Relaxed structures from a DFT study of P on N's site in InAl7N8 (Cm)

They can include metastable forms and reference structures, such as a clean host or a free molecule. Learned potentials proposed many of the starting structures, and made any amorphous part.

A periodic cell (Al28In4N31P, charge +5, atomic moments summing to 0.6 μB), relaxed in r2SCAN with forces of up to 0.13 eV/Å left:
64
Lattice="-5.0701 6.3149 5.4776 5.0701 6.3149 -5.4776 -5.1002 6.3149 -5.4806" pbc="T T T"
Al 0.122 11.155 -8.009
N -0.816 9.549 -7.557
Al -2.493 12.63 -7.308
N -0.587 12.698 -7.277
Al -2.635 15.817 -7.345
Al -2.719 9.408 -7.132
Al -0.863 6.391 -5.517
In 4.973 6.391 -5.528
In -0.033 9.486 -5.528
N 2.08 9.466 -5.51
N -3.022 12.656 -5.489
N -3.117 15.741 -5.505
N -3.239 9.473 -5.382
Al -0.058 12.651 -5.447
Al -2.578 11.072 -4.579
N -0.773 7.873 -4.485
N -5.713 8.049 -4.457
N -5.806 11.007 -4.502
N -0.702 11.178 -4.519
Al -2.556 14.191 -4.549
N -5.914 14.5 -4.489
Al -2.642 7.978 -4.424
Al 2.644 8.168 -4.36
N -5.248 17.24 -4.437
Al -0.023 7.887 -2.789
N -3.226 11.033 -2.785
Al -5.141 11.083 -2.77
Al -0.047 11.068 -2.787
Al -5.141 14.254 -2.752
Al 0.134 4.79 -2.702
N 1.89 7.874 -2.729
Al -5.077 7.952 -2.684
N -3.228 14.252 -2.742
N -3.097 4.743 -2.65
N 2.04 4.671 -2.634
N -3.188 7.952 -2.629
Al -2.616 12.618 -2.074
N -0.661 6.326 -2.008
N -5.823 9.527 -2
N -0.755 12.643 -1.987
N -0.549 3.206 -1.854
Al -2.48 9.542 -1.871
N -0.585 9.487 -1.872
Al -7.688 12.611 -1.943
N -5.775 12.683 -1.902
Al -2.453 3.164 -1.843
Al -2.529 6.352 -1.83
Al 0.07 9.412 -0.133
Al -0.046 3.237 0.023
N -3.184 6.336 -0.011
In -0.03 6.386 -0.013
In -5.283 9.47 -0.034
N -7.921 12.592 0.022
N -2.92 9.828 0.058
P -3.39 11.499 0.277
N -4.975 11.385 0.843
Al -2.569 4.77 0.913
N -5.74 7.805 1.021
Al -2.652 7.797 0.965
Al -8.299 10.991 0.979
Al -1.739 10.149 1.643
N -3.223 4.746 2.711
Al -5.119 7.921 2.754
N -3.22 7.904 2.76

A periodic cell (Al28In4N31P, charge +4), relaxed in r2SCAN with forces of up to 0.19 eV/Å left:
64
Lattice="-5.0701 6.3149 5.4776 5.0701 6.3149 -5.4776 -5.1002 6.3149 -5.4806" pbc="T T T"
Al 0.111 11.113 -7.999
N -0.803 9.528 -7.54
Al -2.494 12.636 -7.272
N -0.583 12.679 -7.278
Al -2.631 15.805 -7.324
Al -2.684 9.39 -7.151
Al -0.87 6.393 -5.526
N 2.09 9.416 -5.494
In -0.023 9.472 -5.525
N -2.995 12.66 -5.467
N -3.155 15.743 -5.498
N -3.231 9.451 -5.396
Al -0.049 12.66 -5.442
Al -2.565 11.056 -4.598
N -0.782 7.871 -4.476
N -5.707 8.032 -4.451
N -5.808 10.974 -4.508
N -0.686 11.175 -4.524
Al -2.548 14.212 -4.549
N -5.857 14.398 -4.518
Al -2.648 7.973 -4.418
Al 2.63 8.054 -4.368
N -5.273 17.243 -4.422
Al -0.026 7.882 -2.777
N -3.231 11.01 -2.845
Al -5.142 11.063 -2.778
Al -0.052 11.059 -2.785
N -3.229 14.249 -2.751
Al -5.144 14.255 -2.772
Al 0.137 4.803 -2.71
Al -5.082 7.946 -2.676
N 1.89 7.869 -2.704
N -3.107 4.731 -2.638
N -3.192 7.945 -2.62
N 2.003 4.676 -2.511
Al -2.677 12.592 -2.061
N -0.674 6.322 -2.004
N -5.817 9.518 -1.97
N -0.782 12.634 -2.001
N -0.558 3.198 -1.863
N -0.586 9.482 -1.868
Al -2.479 9.558 -1.889
Al -7.693 12.592 -1.938
N -5.791 12.674 -1.917
Al -2.457 3.141 -1.837
Al -2.535 6.346 -1.814
Al 0.019 9.396 -0.099
In -0.096 12.702 -0.071
Al -0.042 3.212 0.017
N -3.174 6.331 0.012
In 0.002 6.34 -0.023
In -5.156 9.515 -0.021
N -2.881 9.943 -0.01
N -7.924 12.583 0.027
P -3.358 11.72 0.165
N -4.938 11.45 0.841
Al -2.566 4.731 0.921
N -5.728 7.839 0.996
Al -2.568 7.76 1.021
Al -8.314 10.982 0.986
Al -1.929 10.519 1.562
N -3.225 4.731 2.718
Al -5.13 7.914 2.742
N -3.229 7.88 2.769

A periodic cell (Al56In8N63P, charge +4), relaxed in r2SCAN with forces of up to 0.12 eV/Å left:
128
Lattice="-10.1702 -6.3149 -0.003 10.1702 -6.3149 0.003 0.0301 -6.3149 10.9582" pbc="T T T"
Al 0.061 -9.462 0.018
N 1.961 -9.468 0.021
N -7.909 -6.351 0.019
In 0.013 -6.351 0.008
N 2.126 -6.328 0.016
Al 5.084 -6.33 0.04
N 7.066 -6.283 0.048
N -2.902 -3.158 0.047
N 1.942 -3.217 0.005
P -3.502 -7.323 0.101
N -5.043 -7.576 0.865
Al -2.529 -11.102 1.033
N -0.671 -10.883 1.027
Al 2.513 -10.942 1.041
Al -8.208 -7.962 0.964
Al 2.59 -7.89 0.977
Al 7.707 -7.863 0.974
N 4.473 -7.779 1.022
N 4.462 -4.857 1.045
N -5.789 -4.788 1.025
Al 2.562 -4.785 0.984
N -0.595 -4.648 1.044
N -0.471 -1.673 0.993
N -0.405 -8.047 1.121
Al -2.392 -4.506 1.179
Al -2.127 -8.255 1.527
Al -0.032 -14.229 2.837
Al -5.064 -11.06 2.792
N -3.145 -11.046 2.795
Al 0.001 -11.024 2.8
N 1.901 -11.033 2.796
N -8.268 -7.923 2.792
Al -4.957 -7.854 2.811
N 2.025 -7.916 2.813
Al 5.11 -7.88 2.766
N 7.053 -7.887 2.758
Al -5.087 -4.767 2.754
N -3.163 -4.796 2.808
Al 0.066 -4.739 2.808
N 1.961 -4.724 2.78
Al 0.167 -7.908 2.884
N -3.092 -7.945 3.039
N -0.694 -9.462 3.549
N -5.778 -6.338 3.488
N 4.438 -6.31 3.535
N -0.708 -3.184 3.521
N -5.621 -9.441 3.632
Al -2.479 -12.641 3.679
N -0.567 -12.624 3.674
Al 2.508 -12.636 3.666
Al -7.534 -9.476 3.662
Al 2.649 -9.483 3.693
N 4.561 -9.491 3.669
Al 7.579 -9.477 3.705
N -0.515 -6.318 3.7
Al 2.561 -6.312 3.692
Al -2.422 -6.322 3.766
Al -2.564 -9.544 3.852
In -5.053 -12.636 5.497
N -2.942 -12.638 5.488
Al 0.015 -12.641 5.531
N 1.96 -12.642 5.503
In -10.117 -9.486 5.478
N -8.012 -9.468 5.475
Al -5.092 -9.467 5.537
In 0.042 -9.495 5.529
N 2.144 -9.499 5.496
Al 5.09 -9.489 5.524
N 7.036 -9.499 5.506
In -5.059 -6.319 5.471
N 1.965 -6.317 5.524
N -3.148 -9.508 5.618
N -2.952 -6.314 5.551
Al 0.022 -6.319 5.553
Al -2.501 -14.241 6.364
Al 2.582 -14.211 6.442
Al 2.579 -11.074 6.44
Al -7.595 -11.042 6.419
Al 2.568 -7.915 6.411
N -0.629 -14.112 6.492
N -0.646 -11.193 6.515
Al -2.519 -11.08 6.463
Al 7.654 -11.052 6.462
N 4.455 -10.951 6.503
N -5.727 -10.936 6.486
N -5.713 -8 6.504
N 4.433 -8.022 6.473
Al -2.521 -7.897 6.479
N -0.647 -7.791 6.497
N -0.643 -4.845 6.496
N -3.183 -14.28 8.124
Al 0.033 -14.208 8.228
Al 0.015 -11.103 8.241
N 1.922 -11.101 8.248
N -8.268 -11.046 8.228
Al -5.104 -11.03 8.225
Al 5.107 -11.046 8.235
Al 10.174 -11.049 8.22
Al -5.06 -7.907 8.241
Al -0.011 -7.907 8.224
N 1.888 -7.918 8.218
Al 5.068 -7.92 8.197
N 1.935 -14.195 8.252
N -3.185 -11.067 8.281
N 7.025 -11.02 8.291
N -3.142 -7.924 8.293
Al -2.586 -12.708 8.902
N -0.729 -12.667 9.032
Al -7.654 -12.648 8.971
N -5.752 -9.472 9.013
N 4.382 -9.47 8.99
N -0.664 -6.317 8.989
Al -2.447 -15.754 9.073
Al 2.534 -15.783 9.124
N -5.753 -12.631 9.06
Al 2.633 -12.644 9.141
Al 7.604 -12.628 9.133
Al -2.468 -9.5 9.139
N -0.559 -9.507 9.138
Al 2.49 -9.499 9.086
N -0.549 -15.784 9.166
N 4.556 -12.627 9.165
In 0.017 -18.843 10.913
Al -5.917 -12.564 10.911
Al -0.003 -9.535 10.938
In 4.98 -9.52 10.937
N -2.956 -15.447 10.951
In -5.008 -9.461 10.951

A periodic cell (Al56In8N63P, charge +5, atomic moments summing to 0.6 μB), relaxed in r2SCAN with forces of up to 0.16 eV/Å left:
128
Lattice="-10.1702 -6.3149 -0.003 10.1702 -6.3149 0.003 0.0301 -6.3149 10.9582" pbc="T T T"
N 1.982 -9.476 0.014
N -7.897 -6.35 0.03
N 2.131 -6.325 0.014
Al 5.075 -6.346 0.034
N 7.06 -6.311 0.033
N 1.96 -3.207 0.007
N -2.882 -3.135 0.044
N -2.965 -9.208 0.086
P -3.421 -7.526 0.247
N -4.994 -7.611 0.866
Al -2.594 -11.148 1.008
Al 2.536 -10.946 1.038
N -0.729 -10.819 1.024
Al -8.27 -7.951 0.971
Al 2.595 -7.887 0.967
Al 7.725 -7.855 0.974
N 4.477 -7.79 1.023
N -5.768 -4.793 1.034
Al 2.557 -4.791 0.989
N -0.576 -4.62 1.044
N -0.424 -1.644 0.987
N -0.378 -8.019 1.087
N 4.463 -4.879 1.055
Al -2.361 -4.44 1.203
Al -1.88 -8.724 1.737
Al -0.024 -14.211 2.849
Al -5.076 -11.062 2.8
N -3.151 -11.038 2.797
Al -0.007 -11.018 2.783
N 1.892 -11.019 2.789
N -8.266 -7.914 2.808
Al -4.95 -7.864 2.818
N 2.05 -7.903 2.812
Al 5.121 -7.881 2.766
N 7.063 -7.88 2.758
Al -5.068 -4.766 2.758
N -3.148 -4.792 2.804
Al 0.08 -4.714 2.812
N 1.973 -4.715 2.787
Al 0.214 -7.83 2.853
N -3.075 -7.961 2.964
N -0.775 -9.41 3.44
N -5.769 -6.342 3.478
N 4.453 -6.313 3.545
N -0.705 -3.165 3.524
N -5.609 -9.442 3.648
Al -2.478 -12.64 3.693
N -0.571 -12.601 3.672
Al 2.513 -12.627 3.668
Al -7.53 -9.466 3.67
Al 2.663 -9.474 3.687
N 4.573 -9.491 3.671
Al 7.585 -9.468 3.722
Al -2.406 -6.337 3.728
N -0.498 -6.296 3.694
Al 2.58 -6.3 3.698
Al -2.655 -9.551 3.91
In -5.051 -12.636 5.512
N -2.94 -12.631 5.506
Al 0.02 -12.625 5.53
N 1.96 -12.632 5.501
In -10.11 -9.473 5.484
N -8.002 -9.464 5.484
In 0.023 -9.468 5.469
N 2.124 -9.488 5.479
Al 5.097 -9.484 5.527
N 7.041 -9.485 5.524
In -5.055 -6.313 5.467
N -2.943 -6.313 5.523
Al 0.032 -6.303 5.549
N 1.973 -6.311 5.521
Al -5.118 -9.464 5.565
N -3.167 -9.501 5.656
Al -2.496 -14.233 6.389
Al 2.585 -14.198 6.441
Al 2.578 -11.063 6.43
Al -7.593 -11.042 6.427
Al 2.568 -7.909 6.41
N -0.626 -14.095 6.495
N -0.641 -11.158 6.488
Al -2.515 -11.076 6.481
Al 7.663 -11.051 6.454
N -5.724 -10.942 6.506
N 4.455 -10.946 6.496
N -5.713 -7.986 6.511
N 4.437 -8.023 6.484
Al -2.517 -7.878 6.481
N -0.641 -7.783 6.483
N -0.635 -4.836 6.493
N -3.173 -14.267 8.192
Al 0.056 -14.2 8.221
Al 0.036 -11.079 8.217
N 1.933 -11.091 8.238
N -8.254 -11.048 8.236
Al -5.089 -11.033 8.241
Al 5.108 -11.047 8.228
Al 10.188 -11.045 8.212
Al -5.053 -7.904 8.244
Al 0.004 -7.894 8.215
N 1.902 -7.908 8.219
Al 5.072 -7.915 8.208
N 1.95 -14.193 8.253
N -3.167 -11.067 8.308
N 7.029 -11.018 8.291
N -3.133 -7.916 8.287
Al -2.525 -12.692 8.908
Al -7.633 -12.646 8.989
N -0.691 -12.646 9.01
N -5.732 -9.472 9.018
N 4.389 -9.469 8.982
N -0.658 -6.307 8.988
Al -2.433 -15.772 9.089
Al 2.556 -15.782 9.116
N -5.719 -12.636 9.09
Al 2.635 -12.635 9.139
Al 7.609 -12.628 9.123
Al -2.451 -9.483 9.139
N -0.543 -9.494 9.126
Al 2.492 -9.494 9.08
N -0.542 -15.775 9.157
N 4.559 -12.623 9.163
In 0.016 -18.794 10.91
Al 0.13 -15.749 10.938
Al -5.88 -12.575 10.936
Al 0.016 -9.523 10.92
In 4.902 -9.538 10.94
In 0.039 -12.637 10.955
In -4.993 -9.465 10.955

A periodic cell (Al28In4N31P, charge +5, net moment 1 μB), relaxed in HSE06 with forces of up to 0.23 eV/Å left:
64
Lattice="-5.0701 6.3149 5.4776 5.0701 6.3149 -5.4776 -5.1002 6.3149 -5.4806" pbc="T T T"
Al 0.124 11.156 -8.004
N -0.811 9.55 -7.549
Al -2.494 12.63 -7.305
N -0.589 12.699 -7.274
Al -2.632 15.815 -7.344
Al -2.72 9.412 -7.135
Al -0.869 6.395 -5.522
In 4.977 6.383 -5.522
In -0.039 9.485 -5.527
N 2.072 9.466 -5.508
N -3.029 12.655 -5.486
N -3.109 15.741 -5.504
N -3.24 9.473 -5.384
Al -0.061 12.653 -5.444
Al -2.58 11.07 -4.578
N -0.777 7.877 -4.488
N -5.711 8.044 -4.461
N -5.807 11.01 -4.505
N -0.703 11.175 -4.522
Al -2.553 14.189 -4.55
N -5.911 14.492 -4.499
Al -2.647 7.979 -4.422
Al 2.648 8.176 -4.354
N -5.253 17.24 -4.434
Al -0.026 7.886 -2.792
N -3.227 11.037 -2.783
Al -5.146 11.083 -2.771
Al -0.05 11.068 -2.789
Al -5.144 14.257 -2.757
Al 0.138 4.789 -2.704
Al -5.077 7.95 -2.686
N 1.889 7.874 -2.729
N -3.229 14.254 -2.744
N -3.095 4.741 -2.649
N 2.042 4.675 -2.637
N -3.188 7.951 -2.624
Al -2.613 12.622 -2.081
N -0.658 6.324 -2.007
N -5.817 9.525 -1.993
N -0.752 12.643 -1.98
N -0.549 3.206 -1.854
Al -2.475 9.543 -1.876
N -0.581 9.485 -1.87
Al -7.69 12.608 -1.946
N -5.776 12.686 -1.906
Al -2.453 3.163 -1.839
Al -2.528 6.351 -1.829
Al 0.076 9.411 -0.133
Al -0.047 3.238 0.023
N -3.186 6.337 -0.011
In -0.03 6.383 -0.017
In -5.263 9.473 -0.034
N -7.929 12.592 0.021
N -2.913 9.833 0.053
P -3.398 11.49 0.272
N -4.981 11.386 0.838
Al -2.572 4.77 0.913
N -5.736 7.815 1.019
Al -2.649 7.794 0.968
Al -8.303 10.992 0.979
Al -1.744 10.147 1.648
N -3.225 4.742 2.712
Al -5.117 7.921 2.755
N -3.217 7.904 2.759

A periodic cell (Al28In4N31P, charge +4), relaxed in HSE06 with forces of up to 0.27 eV/Å left:
64
Lattice="-5.0701 6.3149 5.4776 5.0701 6.3149 -5.4776 -5.1002 6.3149 -5.4806" pbc="T T T"
Al 0.112 11.107 -7.993
N -0.793 9.525 -7.521
Al -2.496 12.639 -7.266
N -0.584 12.676 -7.275
Al -2.63 15.804 -7.324
Al -2.677 9.39 -7.155
Al -0.875 6.394 -5.527
N 2.085 9.417 -5.491
In -0.027 9.468 -5.519
N -3.002 12.658 -5.464
N -3.149 15.744 -5.498
N -3.231 9.449 -5.399
Al -0.051 12.662 -5.438
Al -2.565 11.053 -4.598
Al -2.546 14.21 -4.55
N -0.785 7.872 -4.475
N -5.701 8.029 -4.455
N -5.809 10.976 -4.51
N -0.684 11.172 -4.525
N -5.852 14.392 -4.524
Al -2.653 7.972 -4.416
Al 2.639 8.071 -4.36
N -5.279 17.246 -4.419
Al -0.029 7.879 -2.777
N -3.233 11.013 -2.843
Al -5.147 11.062 -2.778
Al -0.054 11.059 -2.784
Al -5.146 14.259 -2.773
N -3.229 14.254 -2.756
Al 0.135 4.801 -2.713
Al -5.081 7.94 -2.678
N 1.89 7.868 -2.706
N -3.103 4.731 -2.638
N -3.191 7.943 -2.616
N 2.003 4.68 -2.512
Al -2.672 12.599 -2.073
N -0.672 6.318 -2
N -5.812 9.513 -1.966
N -0.776 12.634 -1.992
N -0.56 3.198 -1.864
N -0.584 9.48 -1.867
Al -2.478 9.558 -1.891
Al -7.695 12.59 -1.943
N -5.79 12.676 -1.919
Al -2.459 3.141 -1.833
Al -2.535 6.345 -1.812
Al 0.022 9.397 -0.096
In -0.087 12.695 -0.064
Al -0.041 3.215 0.014
N -3.174 6.336 0.013
In 0 6.337 -0.022
In -5.138 9.516 -0.026
N -2.885 9.945 -0.014
N -7.935 12.582 0.025
P -3.374 11.707 0.149
N -4.945 11.444 0.837
Al -2.57 4.733 0.919
N -5.723 7.849 0.994
Al -2.567 7.77 1.018
Al -8.316 10.984 0.987
Al -1.939 10.529 1.559
N -3.227 4.726 2.717
Al -5.127 7.913 2.742
N -3.226 7.88 2.766

A periodic cell (Al28In4N31P, charge +5, net moment 1 μB), relaxed in DD-RSH-CAM:
64
Lattice="-5.0701 6.3149 5.4776 5.0701 6.3149 -5.4776 -5.1002 6.3149 -5.4806" pbc="T T T"
Al 0.119 11.154 -8.006
N -0.814 9.548 -7.553
Al -2.492 12.63 -7.307
N -0.587 12.698 -7.274
Al -2.635 15.82 -7.338
Al -2.72 9.411 -7.134
Al -0.87 6.387 -5.515
In 4.969 6.385 -5.524
In -0.039 9.479 -5.524
N 2.076 9.472 -5.507
N -3.025 12.656 -5.488
N -3.121 15.743 -5.503
N -3.236 9.471 -5.384
Al -0.061 12.65 -5.443
Al -2.577 11.071 -4.583
Al -2.555 14.192 -4.555
N -0.78 7.87 -4.485
N -5.707 8.048 -4.457
N -5.805 11.007 -4.502
N -0.701 11.174 -4.522
N -5.911 14.492 -4.495
Al -2.645 7.978 -4.422
N -5.25 17.24 -4.434
Al 2.659 8.202 -4.342
Al -0.026 7.884 -2.792
N -3.225 11.036 -2.789
Al -5.145 11.082 -2.769
Al -0.046 11.067 -2.79
Al -5.146 14.256 -2.755
Al 0.14 4.79 -2.705
N 1.892 7.88 -2.729
Al -5.076 7.952 -2.684
N -3.228 14.253 -2.748
N -3.104 4.743 -2.645
N 2.042 4.669 -2.632
N -3.188 7.954 -2.626
Al -2.603 12.621 -2.103
N -0.658 6.324 -2.009
N -5.822 9.525 -1.997
N -0.748 12.643 -1.987
N -0.548 3.205 -1.853
Al -2.477 9.546 -1.872
N -0.585 9.486 -1.872
Al -7.692 12.609 -1.942
N -5.783 12.685 -1.901
Al -2.453 3.165 -1.839
Al -2.529 6.351 -1.831
Al 0.066 9.412 -0.132
Al -0.042 3.237 0.026
N -3.183 6.338 -0.009
In -0.029 6.381 -0.018
In -5.27 9.466 -0.036
N -7.931 12.586 0.026
N -2.923 9.839 0.061
P -3.398 11.488 0.267
N -4.971 11.379 0.834
Al -2.568 4.773 0.912
N -5.741 7.808 1.019
Al -2.643 7.787 0.972
Al -8.306 10.987 0.985
Al -1.741 10.155 1.646
N -3.222 4.744 2.711
Al -5.118 7.922 2.751
N -3.218 7.904 2.758

A periodic cell (Al28In4N31P, charge +4), relaxed in DD-RSH-CAM with forces of up to 0.16 eV/Å left:
64
Lattice="-5.0701 6.3149 5.4776 5.0701 6.3149 -5.4776 -5.1002 6.3149 -5.4806" pbc="T T T"
Al 0.099 11.094 -7.992
N -0.778 9.512 -7.5
Al -2.492 12.643 -7.267
N -0.583 12.674 -7.278
Al -2.637 15.812 -7.311
Al -2.66 9.391 -7.164
Al -0.882 6.387 -5.519
N 2.092 9.435 -5.488
In -0.018 9.457 -5.505
N -2.998 12.66 -5.468
N -3.163 15.744 -5.492
N -3.221 9.453 -5.408
Al -0.05 12.656 -5.438
Al -2.558 11.055 -4.604
N -0.791 7.864 -4.468
N -5.69 8.034 -4.453
N -5.805 10.972 -4.51
N -0.679 11.168 -4.523
Al -2.55 14.21 -4.549
N -5.847 14.382 -4.516
Al -2.651 7.976 -4.421
N -5.287 17.241 -4.417
Al 2.664 8.129 -4.343
N -3.227 11.013 -2.852
Al -0.031 7.877 -2.776
Al -5.147 11.06 -2.778
Al -0.052 11.059 -2.784
N -3.224 14.245 -2.751
Al -5.145 14.254 -2.764
Al 0.142 4.803 -2.716
Al -5.078 7.941 -2.676
N 1.894 7.878 -2.709
N -3.117 4.729 -2.637
N -3.193 7.941 -2.624
N 2.009 4.679 -2.511
Al -2.661 12.594 -2.078
N -0.67 6.316 -2
N -5.819 9.512 -1.967
N -0.772 12.633 -1.995
N -0.558 3.198 -1.865
N -0.587 9.479 -1.862
Al -2.478 9.555 -1.898
Al -7.697 12.592 -1.94
N -5.8 12.669 -1.913
Al -2.458 3.145 -1.832
Al -2.537 6.343 -1.819
Al 0.011 9.39 -0.087
In -0.101 12.698 -0.064
Al -0.029 3.216 0.013
N -3.169 6.342 0.013
In 0.003 6.335 -0.021
In -5.152 9.499 -0.024
N -2.907 9.937 -0.029
N -7.945 12.579 0.029
P -3.38 11.688 0.13
N -4.939 11.438 0.83
Al -2.563 4.745 0.918
N -5.731 7.836 0.998
Al -2.556 7.767 1.025
Al -8.326 10.981 0.99
Al -1.967 10.594 1.523
N -3.225 4.729 2.716
Al -5.126 7.913 2.74
N -3.226 7.88 2.764
